Computed values

Compound  Space group  Case  Theory  Remark  Result
interstitial Pd in amorphous HfO2  -  net charge 0, mean of per-cell minimum-energy sites  PBEsol on r2SCAN geometries  not checked against measurements; a learned potential made the glass; the glass settled further in some cells  solution energy (against bulk Pd) 1.49 eV; solution energy (against a free Pd atom) -2.95 eV
NbC  Fm-3m  Cd on Nb's site  optB86b-vdW on r2SCAN geometries  not checked against measurements  solution energy (against bulk Cd and bulk Nb) 5.47 eV
TiSi2  Cmcm  interstitial W  RPBE on r2SCAN geometries  not checked against measurements  solution energy (against bulk W) 3.98 eV
interstitial Mo in amorphous Al3O3N  -  net charge 0, mean of per-cell minimum-energy sites  DD-PBE0 on r2SCAN geometries  not checked against measurements; a learned potential made the glass  solution energy (against a free Mo atom) -0.99 eV
zirconium diboride  P6/mmm  substitutional Be impurity at the B site, chemical potentials bounded by the elemental phases or spontaneous vacancy formation, competing compounds not considered  PBEsol on r2SCAN geometries  not checked against measurements; may not be converged with the cell's size  solution energy (Zr-rich, Be from bulk Be) -0.65 eV; solution energy (B-rich, Be from bulk Be) 0.97 eV
amorphous TiO2  -  one N2 molecule, at one cell's lowest site, centred 2.07 Å from the nearest atom of the undisturbed glass, closest contact N to Ti 2.43 Å  r2SCAN+rVV10  not checked against measurements; a learned potential made the glass  solution energy (from the free gas, negative if bound) 1.17 eV; zero-point correction to the solution energy 0.07 eV
nickel monosilicide  Pnma  O interstitial, ground-state site, O source gas: O2  PBEsol on rescaled r2SCAN geometries  not checked against measurements  solution energy (without zero-point energy) 0.06 eV; solution energy (with zero-point energy from r2SCAN) 0.10 eV
titanium  P6_3/mmc  Be interstitial  r²SCAN  not checked against measurements  solution energy (against bulk Be) 1.65 eV
zirconium disilicide  Cmcm  substitutional Cd impurity at the Zr site, chemical potentials bounded by the elemental phases or spontaneous vacancy formation, competing compounds not considered  PBEsol on r2SCAN geometries  not checked against measurements  solution energy (Zr-rich, Cd from bulk Cd) 4.76 eV; solution energy (Si-rich, Cd from bulk Cd) 2.48 eV
interstitial In in amorphous NbN  -  atom relaxed after insertion at the largest voids, unweighted mean over sites  RPBE on r2SCAN geometries  not checked against measurements; a learned potential made the glass; an estimate, as the glass settled further at some sites; the glass settled further at some sites  solution energy (against bulk In) 2.04 eV
tungsten carbide  P-6m2  substitutional Cd impurity at the W site  r²SCAN  not checked against measurements  solution energy (against bulk Cd and bulk W) 6.15 eV
interstitial La in amorphous La2Si2O7  -  +2 charge state, Fermi level at the middle of the gap, averaged over supercells using the most stable site in each  r²SCAN  not checked against measurements; a learned potential made the glass; charge or spin leaves the guest in some cells  solution energy (against bulk La) -3.17 eV; solution energy (against a free La atom) -7.09 eV